Calculated properties

- CrNaGeS₃ (space group P2₁/m): HSE06 calculated band gap Eg 1.78 eV
- Ga₂RhMn (space group P4/mmm): r2SCAN resistivity–mean free path product along the worst axis 14.0 ×10⁻¹⁶ Ω m², transport spin polarization Pt 17 %
- NiCo₃Y₂ (space group R3̄m): r2SCAN 450 nm reflectance 56 %, 550 nm reflectance 54 %, 633 nm reflectance 56 %, 650 nm reflectance 57 %
- AlNb₄Ti (space group P2₁/m): r2SCAN free-carrier plasma frequency 3.57 eV, √⟨v_F²⟩ 2.91 ×10⁵ m/s, figure of merit ρ0λ 12.2 ×10⁻¹⁶ Ω m², smallest intraband plasma frequency 3.40 eV, maximum plasma energy ħω_p 3.78 eV, product of resistivity and electron mean free path along the most favourable axis 11.7 ×10⁻¹⁶ Ω m²